Calculated properties

According to DFT (r2SCAN), an O atom (neighbours Ga at 1.86 Å (which has 5 O), In at 2.16 Å (6 O), In at 2.22 Å (5 O); 2.62 Å from the defect) at interstitial H (charge -1; as H on metal; nearest metals Zn at 1.6 Å, In at 2.1 Å, Ga at 2.3 Å, Ga at 2.9 Å and Ga at 3.0 Å) in a-InGaZnO₄ model prepared by cooling at 270 K/ps (remark: such values missed their lab check; a learned potential made the glass; usually not the lowest form at this charge) has a quadrupole coupling C_Q of ¹⁷O of 4.99 MHz and a field-gradient asymmetry η of 0.63.